Ra2PbTeO6 [Fm-3m] was studied in r2SCAN shifted to the HSE06 gap, where its n(0) equals 2.12, its clamped-ion dielectric permittivity ε(∞) equals 4.50, its RI at 589 nm equals 2.20, its Abbe number V_d equals 19, its direct absorption edge (α = 1 μm⁻¹) equals 4.02 eV and its calculated energy difference ΔE (absorption onset minus band gap) equals 1.26 eV.
KPbSCl [R3m] was studied in r2SCAN+rVV10 shifted to the HSE06 gap, where its n(0) equals 2.18, its clamped-ion dielectric permittivity ε(∞) equals 4.75, its RI at 589 nm equals 2.29, its long-wavelength birefringence equals 0.127, its birefringence (λ = 589 nm) equals 0.161 and its Abbe number V_d equals 14.